Computed values

[r²SCAN+U and HSE06] Ta2CrO5N [Pmn21, orthorhombic]: highest thickness-shear piezoelectric coupling K² = 4.2 %, maximum e31,f of a clamped film = 1.29 C m⁻², maximum energy harvesting figure of merit = 4.7 GPa
[DFT-r2SCAN] HfCr2S4 [C2/m, monoclinic]: √⟨u_a²⟩ of S at 298 K = 0.086 Å, root-mean-square displacement of sulfur atoms along b at 298 K = 0.085 Å, root mean square atomic displacement (S, ∥ c, 298 K) = 0.083 Å
[DFT-r2SCAN] Al4SnO7 [Pmn21], at 600 K: lattice thermal conductivity along the a axis within a single 100 nm grain = 2.5 W m-1 K-1, lattice contribution to the thermal conductivity along b within one grain of size 100 nm = 3.2 W m-1 K-1, intragranular κ_lat along the c axis (grain size 100 nm) = 3.3 W m-1 K-1
[DFT-r2SCAN] K2Cd2O3 [P21/c], at 300 K: phonon thermal conductivity along the a axis = 1.1 W m-1 K-1, b-axis lattice thermal conductivity = 0.91 W m-1 K-1, LTC along the c-axis = 0.89 W m-1 K-1